First-principles data

At the PBEsol level, zirconium replacing niobium (3-fold site) in Nb₃GaC₂ (P6₃/mmc, No. 194) (sublattice concentration 1/24) shows an electronic density of states near the Fermi level (within about 0.4 eV) of 0.317 states/eV per atom. According to r²SCAN, a neutral O interstitial in Ca3TaO6 (R-3) (40-atom cell) has a largest host-atom relaxation distance of 0.596 Å. According to r2SCAN+SOC, a neutral Ba vacancy (4-fold site) in Ba5Mg4In4 (P-1) (26-atom cell) has an electronic density of states near the Fermi level (within about 0.4 eV) of 0.747 states/eV per atom. At the HSE12 level, a neutral missing lead atom (site 1 of 2) in PtNiPb₂O₆ (R3, No. 146) (40-atom supercell) (remark: not the ground state) shows a cell spin magnetic moment of 6.996 μ_B and a maximum spin magnetic moment on a single atom of 1.765 μ_B. At the PBEsol level, HfTa₂V₃C₆ (P4mm, No. 99) shows an electronic density of states near the Fermi level (within about 0.4 eV) of 0.474 states/eV per atom. At the r²SCAN level, the Sr₅Sn₂(001) surface (C2/c, No. 15) (12.6 Å thick layer) shows a work function of 3.04 eV. According to PET-OMat-S (machine-learned potential), hafnium replacing tantalum in TaNb₂Ge₆ (C222, No. 21) (sublattice concentration 1/4) has an energy of substitution of -0.55 eV. At the PBEsol level, silver replacing titanium (next to 12 Co and 4 Ti) in Ti₃NbCo₈ (Cm, No. 8) (sublattice concentration 1/9) (remark: doubtful: it relaxed to a cell whose proportions differ from the given one's by over 8%) shows an energy of substitution of 1.57 eV.